Task: estimate the a collision-limit estimate on ωB97M(2)//PBE0-D3(BJ) result for the gas-phase reaction [InMe2(NEtMe)]2 → 2 InMe2(NEtMe) (remark: not checked against measurements).
Answer: upper bound on log10(k∞/s⁻¹) at 200 °C -1.8, upper bound on log10(k∞/s⁻¹) at 300 °C 2.1 and upper bound on log10(k∞/s⁻¹) at 400 °C 4.8